Within DFT-r2SCAN, Zr5Al3B (P63/mcm) (no spin) is found to have a volume of 18.9 Å³ per atom.